DFT results

a free-standing (111) film of 5 cation layers cut from polar orthorhombic (Pca21) Hf0.5Zr0.5O2, polar axis c, Hf and Zr in alternate planes, with 1 H2O taken up on each face and 1 × (H⁺ taken off on the positive face and H⁺ added on the negative face) per 45 Å² cell; r2SCAN+rVV10 (remark: not checked against measurements); mean bond length of OH bound to 2 cations (at the polarization's negative face): 2.15 Å; mean Bader charge of OH bound to 2 cations (at the polarization's negative face): -0.70 e
unsupported (010) nanosheet comprising 6 cationic layers of m-HfO2 (P21/c), with 1 HF taken up on each face per 26 Å² cell; r2SCAN+rVV10 (remark: not checked against measurements); mean bond length of OH bound to 2 cations (at the surface): 2.14 Å; mean Bader charge of OH bound to 2 cations (at the surface): -0.67 e
freestanding (111)-oriented nonpolar Pbcn ZrO2 thin film with a thickness of 5 cation layers, indexed on a 5.0 × 5.6 × 5.2 Å cell, with 4 H2O taken up on each face per 48 Å² cell; r2SCAN+rVV10 (remark: not checked against measurements; the Pbcn crystal isn't quite a minimum); mean bond length of OH bound to 2 cations (at the surface): 2.18 Å; mean Bader charge of OH bound to 2 cations (at the surface): -0.70 e; mean Bader charge of H2O bound to no cations (at the surface): -0.01 e; mean bond length of H2O bound to 1 cation (at the surface): 2.32 Å; mean Bader charge of H2O bound to 1 cation (at the surface): 0.01 e
freestanding (001)-oriented film of θ-phase Al2O3 (C2/m, 6 cation layers thick), indexed on a 11.8 × 2.9 × 5.6 Å cell, 2×1 cell, with 2 HF taken up on each face per 34 Å² cell; r2SCAN+rVV10 (remark: not checked against measurements); mean bond length of OH bound to 2 cations (at the surface): 1.84 Å; mean Bader charge of OH bound to 2 cations (at the surface): -0.83 e
free-standing GeO2 in the rutile structure (P42/mnm, (110) slab, thickness = 4 cation layers), 2×1 cell, with 1 H2O taken up on each face per 36 Å² cell; r2SCAN+rVV10 (remark: not checked against measurements); mean bond length of OH bound to 2 cations (at the surface): 1.93 Å; mean Bader charge of OH bound to 2 cations (at the surface): -0.60 e
a free-standing (110) film of 10 cation layers cut from rock salt (Fm-3m) MgO, 2×2 cell, with 7 H2O taken up on each face per 50 Å² cell; r2SCAN+rVV10 (remark: not checked against measurements); mean bond length of OH bound to 2 cations (at the surface): 2.00 Å; mean Bader charge of OH bound to 2 cations (at the surface): -0.80 e; mean bond length of OH bound to 4 cations (at the surface): 2.07 Å; mean Bader charge of OH bound to 4 cations (at the surface): -0.86 e; mean Bader charge of H2O bound to no cations (at the surface): -0.02 e
a free-standing (112) film of 6 cation layers cut from anatase (I41/amd) TiO2, with 4 H2O taken up on each face per 29 Å² cell; r2SCAN+rVV10 (remark: not checked against measurements); mean bond length of OH bound to 2 cations (at the surface): 2.04 Å; mean Bader charge of OH bound to 2 cations (at the surface): -0.63 e; mean Bader charge of H2O bound to no cations (at the surface): 0.00 e; mean bond length of H2O bound to 1 cation (at the surface): 2.11 Å; mean Bader charge of H2O bound to 1 cation (at the surface): 0.03 e
a free-standing (100) film of 6 cation layers cut from cubic (fluorite, Fm-3m) CeO2, with 1 NH3 taken up on each face per 29 Å² cell; r2SCAN+rVV10 (remark: not checked against measurements); mean bond length of OH bound to 2 cations (at the surface): 2.40 Å; mean Bader charge of OH bound to 2 cations (at the surface): -0.66 e